Simulation summary

BiSbSTe2 in R3m, sheet, 2 layers | PBE0@PBE (remark: doubtful) | E_vac − E_CBM: 4.0 eV
InScO₃ in R-3, No. 148 | PBEsol (remark: without LO-TO splitting) | top zone-centre optical mode: 617 cm^-1
MgKAs in Pmmn, No. 59, neutral V_K, biaxial ε∥ = -3%, (100) plane in the ordered lattice's basis, cell size 24 atoms, μi at pure-element values | MACE-MPA-0 (machine-learned potential) | E_form: 1.2 eV
(100)-oriented dicobalt carbide surface in Pnnm, No. 58, 8.6 Å thin film | PBEsol | specific surface energy: 2.7 J/m^2
(110)-oriented zinc-blende aluminum nitride surface, 12.4 Å thin film | r2SCAN+D3(BJ) (remark: doubtful: it includes the strain energy of another functional's geometry) | specific surface energy: 2.8 J/m^2
2H-tin disulfide, 2D sheet, 2L | PBE+D3(BJ) | ionisation energy: 6.7 eV [measured: SnS2 (P-3m1): ionisation energy 6.54 eV]
ordered KBr₀.₅Cl₀.₅ in P4/mmm, No. 123 | PBE0 | computed E_gap: 6.5 eV
ordered In₀.₂₅Al₀.₅Ga₀.₂₅As₀.₇₅Sb₀.₂₅ in Cm, No. 8 | MACE-MPA-0 (machine-learned potential) | Voigt–Reuss–Hill shear modulus: 26.94 GPa | Young's modulus (Voigt–Reuss–Hill average): 70.10 GPa | ω_max(Γ) of the simulation cell: 333.3 cm^-1 | mixing enthalpy with respect to Cm InGa₃As₃Sb and Cm InAl₃As₃Sb: 1.802 meV/atom | polycrystalline Poisson's ratio ν (Hill average): 0.301 | empirical-model Hv: 4.067 GPa
SnGeSiN4 in Pm | r²SCAN | computed largest spacing between adjacent energy levels near the Fermi level: 1.925 eV | computed ε(lowest unoccupied) − ε(highest occupied): 1.925 eV
ordered SnS₀.₅Se₁.₅ in C2/m, No. 12, 2D sheet, 2L | PBE+D3(BJ) (remark: doubtful) | CBM effective mass: 0.32 m_0
Ge₃H, 2D sheet | WC | ionisation energy: 4.5 eV
(110)-oriented tetragonal silicon disulfide surface in I-42d, No. 122, 14.0 Å thin film | MS2 (remark: doubtful: it includes the strain energy of another functional's geometry) | specific surface energy: 0.7 J/m^2
MoCrCN in P3m1, No. 156, Bi_Mo, substituted fraction x = 1/9 | PBEsol | density of states within about 0.4 eV of the Fermi energy: 0.480 states/eV per atom | near-EF spin polarization: -0.48 % | net magnetic moment of the simulation cell (spin only): 0.972 Bohr magnetons | maximum local spin moment: 1.052 Bohr magnetons
ordered VTa₀.₅Nb₀.₅O₄ in C222, No. 21 | SCAN (remark: doubtful: it includes the strain energy of another functional's geometry) | mixing enthalpy with respect to I-4m2 VNbO₄ and I-4m2 VTaO₄: 1.330 meV/atom
LaFeNi4 in P-6m2, Co substituting for Ni (6-fold site), 8.33% Co | PBEsol | density of states within about 0.4 eV of the Fermi energy: 1.110 states/eV per atom | near-EF spin polarization: -52.75 % | net magnetic moment of the simulation cell (spin only): 12.36 Bohr magnetons | maximum local spin moment: 2.522 Bohr magnetons
PbZr2SnO8 in Cmm2 | PBEsol | computed E_gap: 1.4 eV
(110)-oriented dipotassium sodium hexafluoroaluminate surface in Fm-3m, No. 225, 5.7 Å thin film | PBEsol | specific surface energy: 0.5 J/m^2
(001)-oriented bcc niobium surface, 6.6 Å thin film | PBEsol | computed E_gap: 0.0 eV [measured: bulk Nb (Im-3m): band gap 0 eV (a metal, no gap)]
(010)-oriented niobium pentoxide surface in Pmmn, No. 59, 19.5 Å thin film | PBEsol | specific surface energy: 0.8 J/m^2
B₆P₅As in Cm, No. 8 | LDA | enthalpy of formation: -0.4 eV per atom
WSeTe in P-3m1, No. 164, 2D sheet, 4L | r2SCAN+D3(BJ) | ionisation energy: 4.2 eV
(11-20)-oriented PbSi₅ surface in P3m1, No. 156, 6.0 Å thin film | LDA | vacuum work function: 4.7 eV
W₃TaS₇Se in P3m1, No. 156, neutral S_W (site 1 of 3), 36-site supercell | PBE+D3(BJ) | mean radial displacement of the defect's first coordination shell (positive outward): 0.058 angstrom | greatest distance moved by any host atom: 0.102 angstrom
PtCoOSe in R3m, (11-20) surface, 6.1 Å film | PBE | vacuum work function: 4.9 eV